Computed values

Formula & System & Functional & Remark & Result \\
\hline
amorphous GeSe & reaction Ge-Ge + CH3OH → Ge-OCH3 + H-Ge of one molecule with one Ge-Ge bond, at one 2.6 Å bond picked as typical, with the attacked Ge bonded to 3 Se and 1 Ge, and the leaving Ge to 2 Se and 1 Ge at angles of 94° and 103° to the bond & r²SCAN+rVV10 & this method missed its lab check on reaction energies; a learned potential made the glass; the attacked bond doesn't fully break & reaction free energy (25 °C, 1 bar of each gas) 1.28 eV; reaction free energy (400 °C, 1 bar of each gas) 2.00 eV; reaction free energy (900 °C, 1 bar of each gas) 2.90 eV \\
bare NiO(100) surface & etch step *OH + *OH → *O + H2O(g) (H2O forming from OH and a neighbouring OH; once the site has reacted with 2 HBr), 1.38 nm² surface cell & ωB97M-V//r²SCAN+rVV10 & not checked against measurements; no Hubbard U; the initial surface may have a lower form & reaction energy excluding product desorption 1.54 eV \\
O-deficient site (V_O) with added H close to the a-Al$_2$O$_3$/a-InGaZnO$_4$ interface & 0.4 Å into the a-Al$_2$O$_3$ from interface 2 & r2SCAN & one site in one model; the passivant doesn't stay bonded at the defect; the defect moves or rebonds away from this site; its depth differs with its charge; this method missed its lab check & harmonic O-H bond-stretching frequency, q = +3 3333 cm⁻¹; fundamental O-H stretch frequency (anharmonic), charge state +3 3022 cm⁻¹; O-D stretch frequency in the harmonic approximation, charge state +3 2426 cm⁻¹; anharmonic O-D stretching frequency, charge state +3 2263 cm⁻¹ \\
thermal ALD of NiAl on Al-terminated NiAl(100) from NiCp(NO), then Al(CH3)3, then H2 & doses: 10 Pa for 2 s then 100 Pa for 10 s then 100 Pa for 10 s, with 5 s purges & a mean-field microkinetic model on RPBE//rev-vdW-DF2 (worse than guessing on published processes) & this model missed its lab check; growth from the precursor alone may be false; the precursor already loosens a ligand as it lands; the model has no sink for the precursor's carbon, so any that stays limits growth; saturation is unsure, as dense layers rebuild the surface; the cycles deposit an excess of the co-reactant's metal, with solid Al2O3 favoured; the co-reactant alone keeps depositing its own metal; not yet steady & net Al GPC at 400 °C 1.1 atoms/nm²; net Ni GPC at 400 °C 0.017 atoms/nm² \\
adsorbed H$_2$O on Ir(111) (cyclopentadienyl precoverage 1.9 nm⁻²) & surface cell area 1.61 nm² & rev-vdW-DF2 & the layer rearranges into a lower form than its reference & O–H bond distance in the adsorbate 0.98 angstrom \\
V_As–H complex near the Al$_2$O$_3$/cation-terminated In$_{0.5}$Ga$_{0.5}$As(001) interface & d = 2.0 Å into In$_{0.5}$Ga$_{0.5}$As, measured from interface 1 (Al$_2$O$_3$ on the upper, cation-terminated (001) face of In$_{0.5}$Ga$_{0.5}$As) & r2SCAN & one site in one model; this method missed its lab check & In-H bond length, charge state 0 1.774 angstrom; harmonic In-H bond-stretching frequency, q = 0 1512 cm⁻¹; fundamental In-H stretch frequency (anharmonic), charge state 0 1449 cm⁻¹; In-D stretch frequency in the harmonic approximation, charge state 0 1074 cm⁻¹; anharmonic In-D stretching frequency, charge state 0 1040 cm⁻¹ \\
bare rutile SnO2(110) & ordered monolayer of the phosphonic acid C4H11O3P (R-PO(OH)2 → RPO3H* + H*, R = butyl, H* on a surface anion) & r²SCAN+rVV10 on rev-vdW-DF2 geometries & not checked against measurements; sensitive to the slab's thickness; a small difference, which magnifies errors; at one density or more, a proton has passed between the heads, so the equation gives their average form; at one density or more, protons moved, so the layer isn't quite the equation's product & ΔE$_{rxn}$ per additional molecule for a coverage change from 2.33 to 3.11 nm⁻² (exothermic if negative) -2.2 eV \\
zircon (ZrSiO$_4$) & C replacing Zr (CZr) & DD-RSH-CAM & the carriers may be the host's own; a charge may not be stable; a further charge may be stable & highest stable charge state 4 e \\
amorphous SiO$_2$ slab bearing 4.1 OH per square nanometer of surface & band of the Si-O stretch of OH bonded to Si (the higher in wavenumber of 2 such; one mode per cell) at the reacting site before the step O-H* + O-HfCl3* → (O)2HfCl2* + HCl (earlier: HfCl4 binds at O-H and loses Cl as HCl), cell area 1.5 nm² & PBEsol & one small patch, and a learned potential made the glass & mean internuclear distance r of the bonds taking part in the stretch 1.598 angstrom \\
AlH3(N(CH3)3) adsorbed on Al-terminated γ-TiAl(110) precovered with 3.7 CH3CH(CH3)O per nm² & surface cell area 1.37 nm² & optB88-vdW//rev-vdW-DF2 & the same calculation in rev-vdW-DF2 missed its lab check on clean surfaces; the layer rearranges into a higher form than its reference, and a lower one may exist; it may split as it lands; the search may have missed a lower arrangement of the layer & ΔE$_{ads}$ (negative for stable adsorption) -0.71 eV; ΔΔE_ads vs. clean surface (positive = weaker binding) 1.11 eV \\
clean Mo(110) surface & C atom (bonded to H and 2 C, and to Mo of the surface; C-C 1.43 to 1.45 Å, C-surface Mo 2.20 Å; one of 2 alike) of intact adsorbed SiPh(OMe)3, areal coverage of 0.65 per square nanometer & r²SCAN ΔSCF on r²SCAN+rVV10 geometries & its lab check passed, but had no case like this & C 1s core-level binding energy relative to E$_F$ (calibrated against one experimental peak) 283.97 eV \\
α-Al$_2$O$_3$(0001) after hydroxylation, with 5.1 OH/nm² in terminal and 5.1 OH/nm² in bridging positions & surface O atom (bonded to H and Al, and to Si of the adsorbate; donating an H bond to O; 0.1 Å below the adsorbate-free surface's top heavy atom) beside reacted SiMe3Cl (split into C3H9Si (on O) and Cl (on Al)), areal coverage of 0.73 per square nanometer & PBEsol ΔSCF on r²SCAN+rVV10 geometries & its lab check passed, but had no case like this; other products may be lower & binding energy E$_b$ of the oxygen 1s level with respect to the vacuum level of the surface without adsorbates (calibrated to one measured line) 539.17 eV; oxygen 1s core-electron binding energy shift (ΔCEBE) from the same level in the substrate 2.66 eV \\